Q: What does r2SCAN meta-GGA give for CaCu2Au3 (P6/mmm, hexagonal)?
A: The E_f is -0.35 eV/atom.

As measured, NpIr2 (Fd-3m) has an ordered moment of 0.6 μB (cubic Laves phase (MgCu2 type), for Np, neutron diffraction or Mössbauer).
Q: What does r2SCAN meta-GGA give for C15 NpIr2?
A: The maximum local magnetic moment is 3.59 Bohr magnetons, the saturation magnetization is 0.77 T, the Fermi-level spin polarization magnitude is 47 % and the energy of the lowest non-ferromagnetic order relative to the ferromagnetic state is 19 meV per magnetic atom.

Task: estimate the r2SCAN meta-GGA result for Rb3Au3As2 (R-3m).
Answer: calculated minimum direct band gap 1.59 eV

Task: estimate the r2SCAN meta-GGA result for BaCaTi2O6 (Pmc2_1, orthorhombic).
Answer: high-frequency dielectric constant ε∞ 5.31, frequency of the softest optical mode at the Brillouin-zone center 49 cm⁻¹, highest zone-centre phonon wavenumber with the longitudinal-optical (LO) correction 832 cm⁻¹ and mean infrared-active phonon frequency 74 cm⁻¹